With HSE06 hybrid DFT, we obtain for PbBi2ZrO6 (space group R3) (on the lattice of CaBi2ZrO6) a calculated minimum direct band gap of 3.477 eV. With DFT (PBEsol), we obtain for Ta₂Sc₂BC₂ (space group No. 1) a heat of formation of -0.51 eV per atom. With r2SCAN meta-GGA, we obtain for RbMnVF6 (space group P312) a maximum local spin moment of 4.583 μ_B. Calculations on Hg₂Cd₂MgTe₅ (space group No. 119) (-1% uniaxial strain along [001]) with HSE06 hybrid DFT yield a cell volume per atom of 34.9 A^3/atom. Calculations on Al₇Mo₆ (space group No. 166) with optB88-vdW (remark: doubtful: it includes the strain energy of another functional's geometry) yield a heat of formation of -0.10 eV per atom. Calculations on Mo4W5 (space group C2/m) with r2SCAN meta-GGA yield a cell volume per atom of 15.9 A^3/atom. With r2SCAN meta-GGA, we obtain for Mn₄YBaP₄ (space group No. 123) (at 4.5 GPa) a N(E) within ~0.2 eV of E_F of 0.371 states/eV per atom, a degree of spin polarisation around E_F of -9.60 % and a maximum local spin moment of 2.020 μ_B. With DFT (PBEsol), we obtain for SnLa₄TeSe₂ (space group No. 139) a N(E) within ~0.2 eV of E_F of 0.457 states/eV per atom.